{"compound": "rhombohedral CdZn4SeTe4", "space_group": "R3m", "method": "Stillinger-Weber (force field)", "elastic constant C44 [GPa]": 21.46, "Poisson's ratio (Hill average)": 0.320, "longitudinal speed of sound in a polycrystal [km/s]": 3.820, "transverse speed of sound in a polycrystal [km/s]": 1.965, "elastic Debye temperature [K]": 215.3}